Calculated properties

r²SCAN gives one oxygen atom introduced into the amorphous Ta39Al14N47 structure (ensemble average over cells) (remark: not checked against measurements; a most stable site has a host atom moved to another place, and a lower one may have been missed; a lower path may have been missed; an unconverged hop may be higher; the glass itself settled at a site, which makes this unsure; a learned potential made the glass) a zero-point correction to the activation energy of diffusion of -0.03 eV.